Simulation summary

Compound	System	Method	Remark	Result
a-HfO2 slab with 6.7 surface OH per nm²	reaction [C6H5O3P]H* + HfCl4 → [C6H5O3P]HfCl3* + HCl at a full inhibitor layer of phenylphosphonic acid (bound by PhPO3H2 + OH* → PC6H5O3* + H* + H2O; 3.3 per nm²), less one molecule per cell,, at a gas pressure of 10 Pa, in a 1.19 nm² simulation cell	transition-state theory on HSE06-D3(BJ)//r2SCAN+rVV10	not checked against measurements; one patch of a glass that a learned potential made; with estimated vibrations	log10 of the net turnover frequency in s⁻¹ at 150 °C, neglecting competing reactions 4.1; log10 of the net turnover frequency in s⁻¹ at 250 °C, neglecting competing reactions 4.1; log10 of the net turnover frequency in s⁻¹ at 350 °C, neglecting competing reactions 4.1
bare Cu(111)	reaction Cu(hfac)2 → Cu(hfac)* + hfac* (Cu(hfac)2 = bis(hexafluoroacetylacetonato)copper) at a full inhibitor layer of aniline (bound by aniline → C6H6N* + ½ H2; 5.4 per nm²), less one molecule per cell,, 1.48 nm² cell, gas at 10 Pa	transition-state theory on rev-vdW-DF2//r2SCAN+rVV10	not checked against measurements; a lower path may exist; crowded by its periodic images; from a constrained structure, not a true saddle; other bonds change too; the final products' energy is unknown; with estimated vibrations	log10 of the net turnover frequency in s⁻¹ at 150 °C, neglecting competing reactions -55.2; log10 of the net turnover frequency in s⁻¹ at 250 °C, neglecting competing reactions -44.9; log10 of the net turnover frequency in s⁻¹ at 350 °C, neglecting competing reactions -37.8
W (110), bare	reaction Hf(NMe2)4 → C8H23HfN4* + H* (by C-H scission; Hf(NMe2)4 = tetrakis(dimethylamido)hafnium) at a full inhibitor layer of FC6H4NH2 (bound by FC6H4NH2 → C6H5NF* + ½ H2; 2.7 per nm²), at a gas pressure of 10 Pa, in a 1.48 nm² simulation cell	transition-state theory on optB88-vdW//r2SCAN+rVV10	not checked against measurements; a product has no bond to the surface, and might desorb; other bonds change too; with estimated vibrations	log10 of the net turnover frequency in s⁻¹ at 150 °C, neglecting competing reactions 4.1; log10 of the net turnover frequency in s⁻¹ at 250 °C, neglecting competing reactions 4.1; log10 of the net turnover frequency in s⁻¹ at 350 °C, neglecting competing reactions 4.0
Ru (0001), bare	reaction AlH3(NMe3) → AlH2(NMe3)* + H* (AlH3(NMe3) = trihydrido(trimethylamine)aluminium) at a full inhibitor layer of butanethiol (bound by BuSH → C4H9S* + ½ H2; 5.7 per nm²), at a gas pressure of 10 Pa, in a 1.57 nm² simulation cell	transition-state theory on r2SCAN+rVV10	not checked against measurements; from a constrained structure, not a true saddle; other bonds change too; the inhibitors move aside, over an unknown barrier; the top may be a constrained point on the way into the layer; with estimated vibrations	log10 of the net turnover frequency in s⁻¹ at 150 °C, neglecting competing reactions -24.1; log10 of the net turnover frequency in s⁻¹ at 250 °C, neglecting competing reactions -19.5; log10 of the net turnover frequency in s⁻¹ at 350 °C, neglecting competing reactions -16.4
clean TiN (100) facet	reaction [C4H9S]* + NiCp2 → C5H5* + [C4H9S]Ni(C5H5) (NiCp2 = bis(cyclopentadienyl)nickel) at a full inhibitor layer of butanethiol (bound by BuSH → C4H9S* + ½ H2; 5.6 per nm²), less one molecule per cell,, at a gas pressure of 10 Pa, in a 1.78 nm² simulation cell	transition-state theory on optB88-vdW//r2SCAN+rVV10	not checked against measurements; from a constrained structure, not a true saddle; the final products' energy is unknown; the reference layer relaxed to a lower form; with estimated vibrations	log10 of the net turnover frequency in s⁻¹ at 150 °C, neglecting competing reactions -43.3; log10 of the net turnover frequency in s⁻¹ at 250 °C, neglecting competing reactions -35.0; log10 of the net turnover frequency in s⁻¹ at 350 °C, neglecting competing reactions -29.3
α-cristobalite SiO2(101) with 4.9 Si-H per nm²	reaction Si-H* + Hf(NEtMe)4 → Si-Hf(NEtMe)3* + HNEtMe (Hf(NEtMe)4 = tetrakis(ethylmethylamido)hafnium), 1.63 nm² cell, gas at 10 Pa	transition-state theory on HSE06-D3(BJ)//r2SCAN+rVV10	r2SCAN+rVV10 missed its lab check on sticking probabilities; with estimated vibrations	log10 of the net turnover frequency in s⁻¹ at 150 °C, neglecting competing reactions -12.7; log10 of the net turnover frequency in s⁻¹ at 250 °C, neglecting competing reactions -11.5; log10 of the net turnover frequency in s⁻¹ at 350 °C, neglecting competing reactions -10.6; log10 of the net turnover frequency in s⁻¹ at 450 °C, neglecting competing reactions -10.0